the gas-phase reaction SnMe3(NEtMe) → SnMe3 + NEtMe by ωB97M(2)//PBE0-D3(BJ) (remark: not checked against measurements) => reaction enthalpy for bond cleavage at 298 K 272.5 kJ mol⁻¹
bare Mo(110) surface, reaction AlHMe2 → AlMe2* + H* (dissociative adsorption), 1.12 nm² supercell by rev-vdW-DF2//r2SCAN+rVV10 (remark: not checked against measurements) => E_ads before reaction (negative = bound) -2.56 eV, reaction energy with the separated reactants as the zero of energy, to the product -2.60 eV
pair of neutral Na and Ge atoms in vacuum, lowest-energy state found, zero impact parameter, as a function of c.m. collision energy by scalar-relativistic LDA (remark: not checked against measurements) => r_min at 1000 eV 0.4425 angstrom, r_min at 3000 eV 0.2918 angstrom
W(110)/a-HfO2/W(110), O atom (bonded to 2 Hf at 2.15 to 2.26 Å and 3 W at 2.20 to 2.58 Å; 1.6 Å into the amorphous HfO2 from the electrode's outer plane) in a stack by LAK ΔSCF on r2SCAN geometries (remark: atoms' shifts narrowly missed their lab check; one small model of the interface; the stack has a lower, rebuilt form; the shift's zero is unsure by a few tenths of an eV) => O 1s XPS chemical shift referenced to the average binding energy of amorphous HfO2 sites 3 to 5.5 Å from the metal 0.49 eV
Si_Ti substitutional defect in amorphous Ti42Si8N50, mean of the per-site values by PBEsol on r2SCAN geometries (remark: not checked against measurements; a learned potential made the glass) => E_sub (vs. bulk Si and bulk Ti) 1.90 eV
Si, defect pair of a substitutional Ge atom and a substitutional N atom, charge -1, C3v symmetry, local vibrational mode: the only one, 2-fold degenerate by DFT (r2SCAN) => mode frequency (harmonic) 683 cm⁻¹, harmonic vibrational frequency (64-site supercell, single k-point) 681 cm⁻¹, ν̃_harm (¹⁴N → ¹⁵N at the defect's N) 665 cm⁻¹
initially bare AlN(10-10) with 6.5 N per nm² removed and 3 F put in place of each, 0.93 nm² supercell by r2SCAN+rVV10 (remark: a rebuilt layer, which a real surface needn't reach) => mean net Bader charge before modification, lifted surface Al atoms bonded to 4 added F atoms 2.43 e, mean q_Bader(Al) after modification, lifted surface Al bonded to 4 added F atoms 2.61 e
low quartz (SiO2), K substitutional on Si by hybrid DFT (HSE06) (remark: this charge state isn't settled) => dNN(K–O) at q = +2 2.54 angstrom, displacement of K from the lattice site in charge state +2 1.98 angstrom, dNN(K–O) at q = +1 2.50 angstrom, displacement of K from the lattice site in charge state +1 1.96 angstrom, dNN(K–O) at q = -1 2.34 angstrom, displacement of K from the lattice site in charge state -1 1.74 angstrom
aqueous reaction with reactants H2O2 and SiH3(GeH3) and products H2O and GeH2(OH)(SiH3), purely implicit solvation in pure water, undissociated molecules at 1 M by ωB97M-V/C-PCM//B3LYP-D4 (remark: checked against only a few measurements) => free-energy change ΔG from reactants to products at 25 °C -344.6 kJ mol⁻¹
H_O in a-HfO2 between ruthenium electrodes with (0001) surfaces, 1.0 angstrom from the electrode's outer atomic plane at interface no. 1, bonding partners 3 Hf and 1 Ru, 10.5×10¹³ per square centimetre by hybrid DFT (HSE06) (remark: one site in one model; the defect moves or rebonds away from this site; run without spin) => Bader charge transfer from defect to electrode, in electrons gained by the electrode 0.67, Q_Bader(H) -0.35 e
4H-SiC(0001), with one OH on each top Si atom, ordered monolayer of the silanetriol C8H20O3Si (O-H* + R-Si(OH)3 → O-Si(OH)2R* + H2O, R = octyl), 4.07 molecules per nm², 1 per cell by rev-vdW-DF2 (remark: this kind of calculation missed its lab check; on the hexagonally stacked one of this polytype's two terraces; such changes were mostly too negative; the silanes aren't cross-linked) => ΔΦ (vacuum level shift, no band bending) 0.40 eV
bare Cu(111) surface, reaction [C5H9O2]* + Ru(tmm)(CO)3 → [C5H9O2]Ru(tmm)(CO)2* + CO (Ru(tmm)(CO)3 = tricarbonyl(trimethylenemethane)ruthenium) at a full inhibitor layer of pivalic acid (bound by tBuCOOH → C5H9O2* + ½ H2; 3.4 per nm²), surface cell area 1.48 nm² by rev-vdW-DF2//r2SCAN+rVV10 (remark: not checked against measurements; a higher saddle may lie on the way; an unconfirmed saddle) => apparent activation energy relative to the separated reactants 2.62 eV, activation barrier from the adsorbed state 3.02 eV
reaction SnCl(NH2)3(g) + e⁻ → Sn(NH2)3⁺(g) + Cl⁻(g) + e⁻ by ωB97M-V//ωB97X-D3(BJ) (remark: not checked against measurements; a structure keeps a stray imaginary mode) => thermodynamic energy threshold E_thr at 0 K 6.92 eV
GaAs, H substitutional on As, charge state +2, off-center H, free-carrier scattering neglected by r2SCAN + T-matrix and Boltzmann transport (remark: this method missed its lab check on dopants that give free carriers; the defect's scattering is probably a little low; rough, as an atom is too loosely held to be harmonic) => κph (T = 300 K, n_def = 1 × 10¹⁷ cm⁻³) 42.4 W/(m K), κph (T = 300 K, n_def = 1 × 10¹⁸ cm⁻³) 40.6 W/(m K), κph (T = 300 K, n_def = 1 × 10¹⁹ cm⁻³) 31.1 W/(m K), lattice thermal conductivity at 300 K for a defect concentration of 1 × 10²⁰ cm⁻³ 14.0 W/(m K), phonon thermal conductivity at 300 K and a defect density of 1 × 10²¹ cm⁻³ 4.55 W/(m K)
β-Si3N4(0001) covered with NH2 (6.0 nm⁻²) and NH (6.0 nm⁻²), band of the rock of CH3 bonded to Si (the 2nd highest in wavenumber of 3 such; one mode per cell) at the reacting site after the step N-H* + SiMe3Cl → N-SiMe2Cl* + CH4, 1.5 nm² surface cell by rev-vdW-DF2 (remark: not checked against measurements; the product may have lower forms) => surface-normal component of the infrared intensity per cell 2.0 km/mol
gaseous Ru(NMe2)⁺, quintet, cation of: (dimethylamido)ruthenium by B2GP-PLYP-D3(BJ)//ωB97X-D3(BJ) (remark: the triplet is spin-contaminated, so the true gap may differ much; a ground state's spin is unsure) => Eel(S = 1) − Eel(S = 2) 0.08 eV